{"formula": "Bi6SSe2Te6", "case": "isolated sheet", "xc": "r2SCAN meta-GGA", "remark": "doubtful", "CBM depth below vacuum [eV]": 4.27}
{"formula": "GeO", "case": "sheet", "xc": "DFT (PBEsol)", "CBM depth below vacuum [eV]": 2.70}
{"formula": "BiSbSe2Te", "case": "isolated sheet", "xc": "RPBE", "CBM depth below vacuum [eV]": 4.30}
{"formula": "ZrS2 (zirconium disulfide)", "case": "isolated sheet, in-plane εxx = εyy = -1.5%", "xc": "WC", "CBM depth below vacuum [eV]": 6.08}
{"formula": "WTe2 (tungsten ditelluride)", "case": "isolated sheet, in-plane εxx = εyy = +1%", "xc": "r2SCAN meta-GGA", "CBM depth below vacuum [eV]": 3.90}
{"formula": "CdZnCl4", "case": "sheet, +1% biaxial strain in its plane", "xc": "DFT (PBE)", "CBM depth below vacuum [eV]": 3.93}
{"formula": "GaSe (gallium selenide)", "case": "isolated sheet, uniaxially strained by +1.5% along a shortest lattice vector, transverse dimensions unchanged", "xc": "r2SCAN meta-GGA", "CBM depth below vacuum [eV]": 3.74}
{"formula": "GeSb2Se2Te2", "case": "isolated sheet, in-plane uniaxial ε = +2%, ⊥ shortest lattice translation", "xc": "r2SCAN meta-GGA", "remark": "doubtful", "CBM depth below vacuum [eV]": 4.09}
{"formula": "TiHf2S6", "case": "isolated sheet, cell parameters taken from Hf2ZrS6", "xc": "DFT (PBEsol)", "CBM depth below vacuum [eV]": 5.61}
{"formula": "V2Sn3O8", "case": "isolated sheet", "xc": "revPBE", "CBM depth below vacuum [eV]": 3.06}
{"formula": "InTe (indium monotelluride)", "case": "isolated sheet", "xc": "SCAN", "CBM depth below vacuum [eV]": 3.75}
{"formula": "WS2", "case": "sheet, +3% biaxial strain in its plane", "xc": "revPBE", "CBM depth below vacuum [eV]": 4.27}